r2SCAN predicts that rhombohedral SrCu4P2 (R-3m) has a volume of 15.6 Å³ per atom.
r2SCAN predicts that Rh3Se8 (R-3) has a hyperbolic window width ΔE of 0.23 eV, a CIELAB chroma C*ab of 4, a color coordinate L* of 74, a CIELAB red–green component of -4, a b* of 1 and a lowest of the three principal plasma energies of 1.07 eV.